formula, system, functional, remark, "ε(+1/-1) − E_VBM, 4H-SiC [eV]"
interstitial H near the interface of SiO2 on the polar faces of 4H-SiC (model 3), "2.0 Å into the amorphous SiO2 from interface 2, the C face, (000-1), of 4H-SiC against SiO2, bonded to 1 C at charge +1, bonded to 1 C at charge -1", TASK, one site in one model; includes a wider rearrangement of the stack; its depth differs with its charge; the same calculation in HSE06 missed its lab check, 0.51